Cu<sub>2</sub>GaInS<sub>4</sub> (I-42m) | r²SCAN | formation energy from the elements -0.68 eV/atom
AlN<sub>5</sub>Zr<sub>3</sub> (C2/m) | r²SCAN | density 5.36 g/cm3 | ΔE vs. competing phases 38 meV per atom | cohesive energy of the solid 6.69 eV/atom
V4O5 (I4/m) | r²SCAN | maximum on-site magnetic moment 1.69 μB | magnetization 0.00 T | energy gain of the FM state over the most stable alternative spin configuration -282 meV per magnetic atom
BaBi<sub>12</sub>Cs<sub>5</sub>Mg<sub>6</sub>Mn<sub>6</sub> (Pmm2) | r²SCAN | V/N 33.8 Å^3/atom